First-principles data

Compound	Case	Functional	Remark	log10 θeq of the intact molecule at 250 °C, neglecting reactions
OH-terminated amorphous HfO2 (6.7 OH nm⁻²)	(cyclopentadienyl)indium adsorbed, 1.19 nm² supercell, gas pressure 10 Pa	transition-state theory on rev-vdW-DF2//r2SCAN+rVV10	not checked against measurements; one patch of a glass that a learned potential made	-5.8
OH-terminated amorphous SiO2 (4.1 OH nm⁻²)	tris(cyclopentadienyl)lanthanum adsorbed on a full inhibitor layer of (dimethylamino)trimethylsilane (bound by SiMe3(NMe2) + H* → SiC3H9* + C2H7N; 2.8 per nm²), 1.45 nm² supercell, gas pressure 10 Pa	transition-state theory on r2SCAN+rVV10	not checked against measurements; one patch of a glass that a learned potential made; the slab has a lower form; with estimated vibrations	-6.2
bare W(110)	Hf(NO3)4 adsorbed on a full inhibitor layer of aniline (bound by aniline → C6H6N* + ½ H2; 2.7 per nm²), 1.48 nm² cell, gas at 10 Pa	transition-state theory on r2SCAN+rVV10	not checked against measurements; the adsorbed precursor is ionized, so this holds only at about one per cell; with estimated vibrations	-2.9
bare TiN(100) surface	H2 adsorbed on a full inhibitor layer of 1,2,4-triazole (bound by triazole → C2H2N3* + ½ H2; 5.6 per nm²), 1.78 nm² supercell, gas pressure 10 Pa	transition-state theory on r2SCAN+rVV10	this method missed its lab check on layers' densities and losses	-7.9
clean copper (111) surface	bis(hexafluoroacetylacetonato)copper adsorbed on a full inhibitor layer of aniline (bound by aniline → C6H6N* + ½ H2; 5.4 per nm²), 1.48 nm² supercell, gas pressure 10 Pa	transition-state theory on optB88-vdW//r2SCAN+rVV10	not checked against measurements; crowded by its periodic images; with estimated vibrations	-2.1
clean ruthenium (0001) surface	(tert-butylimido)tris(dimethylamido)tantalum adsorbed on a full inhibitor layer of butanethiol (bound by BuSH → C4H9S* + ½ H2; 5.7 per nm²), 1.57 nm² supercell, gas pressure 10 Pa	transition-state theory on r2SCAN+rVV10	not checked against measurements; with estimated vibrations	-9.5